LAK on r2SCAN geometries run on amorphous gallium zinc oxide with an atomic Ga:Zn ratio of 2:1, Zn atom (neighbours O at 1.99, 2.02 and 2.04 Å; H at 1.71 Å; nearest metal Zn at 2.90 Å; 1.71 Å from the defect) at an O vacancy holding one H (charge 0; as H on metal; the missing O was bonded to 2 Ga and 2 Zn; nearest metals Ga at 1.9 Å, Zn at 2.1 Å, Ga at 2.1 Å, Zn at 3.2 Å and Ga at 3.2 Å) (remark: not checked against measurements; a learned potential made the glass; the isotropic part lacks core polarization; this form is never the stable one in HSE06) finished: isotropic ⁶⁷Zn hyperfine coupling = 44.1 MHz, principal ⁶⁷Zn hyperfine value (smallest in size) = 41.2 MHz, principal ⁶⁷Zn hyperfine value (middle in size) = 42.2 MHz, principal ⁶⁷Zn hyperfine value (largest in size) = 49.1 MHz
r²SCAN run on amorphous oxide with a metal composition of In:Ga:Zn = 1:4:1, Zn atom (neighbours O at 1.89, 1.92 and 2.11 Å; nearest metal Ga at 3.00 Å; 2.21 Å from the defect) at an O vacancy holding one H (charge 0; as H on metal; the missing O was bonded to 2 Ga and 1 Zn; nearest metals Ga at 1.7 Å, Ga at 2.0 Å, Zn at 2.2 Å, Ga at 3.3 Å and Ga at 3.3 Å) (remark: not checked against measurements; a learned potential made the glass; it may ionize in a larger cell; the isotropic part lacks core polarization; this form is never the stable one in HSE06) finished: isotropic ⁶⁷Zn hyperfine coupling = 77.2 MHz, principal ⁶⁷Zn hyperfine value (smallest in size) = 71.6 MHz, principal ⁶⁷Zn hyperfine value (middle in size) = 76.3 MHz, principal ⁶⁷Zn hyperfine value (largest in size) = 83.8 MHz